- HfZrO4 in Pc, N on O's site next to Ta on Hf's site, polar orthorhombic phase, Hf and Zr in alternate (001) planes, charge +2, at a 3-fold site of O, C1 symmetry: PBEsol at r2SCAN's lattice nitrogen–oxygen bond distance in the defect center 1.517 Å
- ferroelectric orthorhombic HfO2, N–Sc complex (N_O–Sc_Hf), q = +1, 3-coordinate O site, point group C1: DFT-r2SCAN nitrogen–oxygen bond distance in the defect center 1.407 Å, total spin magnetic moment 1 μB
- monoclinic O2Zr in P21/c, N atom occupying an O lattice site (N_O), q = +2, 3-coordinate O site, point group C1: DFT-r2SCAN nitrogen–oxygen bond distance in the defect center 1.387 Å, total spin magnetic moment 1 μB
- cubic MgO (magnesium oxide) in Fm-3m, N–vacancy complex (N_O–V_Mg), Cs-symmetric defect, net charge +1: RPBE at r2SCAN's lattice nitrogen–oxygen bond distance in the defect center 1.333 Å
- tetragonal HfO4Si in I41/amd, Al–N complex (Al_Si–N_O), defect charge +3, C1 point symmetry: PBEsol at r2SCAN's lattice nitrogen–oxygen bond distance in the defect center 1.173 Å
- bixbyite O3Sc2, Mg–N complex (Mg_Sc–N_O), defect charge 0, C1 point symmetry: PBEsol at r2SCAN's lattice nitrogen–oxygen bond distance in the defect center 1.533 Å, mean Mg–O distance (defect Mg to 2 O neighbours) 2.021 Å